PBE predicts that tetragonal lanthanum oxychloride in P4/nmm, no. 129 (with the lattice vectors of YOCl) has a minimum optical phonon frequency ω_min at the Γ point (imaginary modes negative) of 126.9 1/cm, an orientationally averaged electronic relative permittivity εr,∞ of 4.623, a long-wavelength refractive index n∞ averaged over polarisation directions of 2.150 and a ne − no of -0.024.

PBE predicts that tetragonal Mg2PdZn in P4/mmm, no. 123 (-1% axial strain in the [110] direction) (remark: without LO-TO splitting) has a maximum zone-center phonon frequency (no LO-TO splitting) of 300 1/cm.